{"compound": "water-induced In–P bond scission in aqueous In(OH)2(H2O)-PH2 (a molecular model of InP)", "system": "extra explicit H2O: 2, medium: pure water, reaction: hydrolysis", "method": "ωB97M-V/SMD//B3LYP-D4", "remark": "this method missed its lab check; includes the metal's uptake of water; the metal may hold too few waters", "electronic energy change from the isolated reactants to the product complex [kJ mol⁻¹]": -16.6}
{"compound": "interstitial oxygen near the interface of SiO2 with Si0.75Ge0.25(001) pseudomorphically strained to Si", "system": "3.7 Å into the amorphous SiO2 from interface 2, bonded to 1 O + 1 Si at charge 0, bonded to 2 Si at charge -2, Fermi level at the VBM of Si0.75Ge0.25, against O2 molecules", "method": "DFT-r2SCAN", "remark": "one site in one model; not checked against measurements", "formation energy for a defect charge of 0 [eV]": 1.47}
{"compound": "wurtzite AlN", "space_group": "P63mc", "system": "Hf on Al's site next to Zn on Al's site, charge +1, spin 1/2, about Cs symmetry, nucleus: Al with 4 N at 1.87 to 1.90 Å, 1.9 Å from the atom with the most spin, mean of 2 alike", "method": "r2SCAN on HSE06 geometries", "remark": "the isotropic part lacks core polarization", "isotropic ²⁷Al HFCC [MHz]": -21.2, "axial part b of the aluminum-27 hyperfine interaction (A∥ = A_iso + 2b) [MHz]": 0.67}
{"compound": "gaseous TeH(NHtBu)", "system": "name: (tert-butylamido)hydridotellurium", "method": "binary-encounter-Bethe (BEB) theory on G0W0 levels//ωB97X-D3(BJ)", "remark": "not checked against measurements", "peak position of the electron-impact ionization cross section [eV]": 66}
{"compound": "aqueous cleavage of the Si-O bond of Si(OH)3-OH by water (helped by F⁻)", "system": "3 additional explicit H₂O, etchant at 1 mol L⁻¹, associative reaction path", "method": "LC-ωPBE-D3(BJ)/SMD//B3LYP-D4", "remark": "this method missed its lab check", "largest free energy barrier at 25 °C measured from the reactants or any preceding minimum [kJ mol⁻¹]": 82.0, "log₁₀(k_TST/s⁻¹) per bond (25 °C, [etchant] = 1 M)": -1.6}
{"compound": "Zr/Nb(110) (single adatom)", "method": "DFT-PBEsol", "remark": "the same calculation in r2SCAN+rVV10 missed its lab check on metal adatoms", "adatom adsorption energy, E_ads = E(slab+atom) − E(slab) − E(atom) [eV]": -6.021}
{"compound": "hexafluorobutadiene adsorbed on GaN(0001), with NH2 on three in four of the top Ga atoms and NH3 on the rest", "system": "undissociated, 0.95 molecules/nm²", "method": "ωB97M-V//r2SCAN+rVV10", "remark": "not checked against measurements; the slab has an unscreened polarization field; at best metastable, as a reacted form is lower in r2SCAN+rVV10", "adsorbate binding energy Eb (more negative = stronger binding) [eV]": -0.47}
{"compound": "aqueous cleavage of the Ge-Ge bond of Ge(OGeH3)3-GeH3 (a cluster model of germanium under its native oxide) by F⁻", "system": "3 additional explicit H₂O, etchant at 1 mol L⁻¹, associative reaction path", "method": "r2SCAN-D4/SMD//B3LYP-D4", "remark": "this method missed its lab check; the vibrations don't confirm a saddle", "Gibbs free energy of TS3 (Ge-O bond formation) relative to the separated reactants at 25 °C [kJ mol⁻¹]": 129.5}
{"compound": "one Ar atom on free-standing monolayer 1H-WS2 with a vacancy of one W and three of its S neighbours (cut from the upper face)", "method": "transition-state theory on rev-vdW-DF2 on r2SCAN+rVV10 geometries", "remark": "not checked against measurements; the defect has reconstructed, with an atom moved to another site; rough, by a factor of ten or more; no tunnelling", "log10 of the permeation rate per pore in s⁻¹ from the gas at 1 bar and 25 °C": -60.0, "log10 of the permeation rate per pore in s⁻¹ from the gas at 1 bar and 400 °C": -23.2}
{"compound": "bare (100)-oriented TiC surface", "system": "ordered monolayer of the thiol C8H18S (R-SH → RS* + ½ H2, R = octyl), grafting density 5.36 molecules/nm², 1 per simulation cell", "method": "BEEF-vdW on rev-vdW-DF2 geometries", "remark": "not checked against measurements", "monolayer formation energy per molecule from the uncoated substrate and the vapor (negative values favorable) [eV]": -0.73, "Φ_bare [eV]": 4.64}
{"compound": "gaseous Ta(NH2)2", "system": "name: diamidotantalum", "method": "binary-encounter-Bethe (BEB) theory on Hartree-Fock orbitals with an ωB97M-V threshold", "remark": "not checked against measurements", "electron-impact TICS at 8 eV [Å²]": 0.464}
{"compound": "water-induced Si–O bond scission in aqueous Si(OH)F2-OSiH3 (a molecular model of SiO2)", "system": "associative pathway in pure water, 2 extra explicit H2O", "method": "PBE0-D3(BJ)/SMD//B3LYP-D4", "remark": "this method missed its lab check", "largest free energy barrier at 25 °C measured from the reactants or any preceding minimum [kJ mol⁻¹]": 55.1, "log₁₀(k_TST/s⁻¹) per bond (pure H₂O, 25 °C)": 3.1}